Simulation summary

Task: estimate the RPBE//r2SCAN+rVV10 result for the reaction O-HfBr3* + H2O + H2O → O-HfBr2(OH)* + HBr + H2O (co-reactant's ligand exchange; following O-H* + HfBr4 → O-HfBr3* + HBr; the grafted Hf is bonded to one O and one OH of the surface) on low-cristobalite SiO<sub>2</sub>(101) with 4.9 single silanol groups per square nanometre (1.63 nm² supercell) (remark: not checked against measurements).
Answer: E<sub>ads</sub> of both co-adsorbed molecules before reaction (negative if bound) -0.80 eV and reaction energy after desorption of the gaseous product, relative to the separated reactants 0.17 eV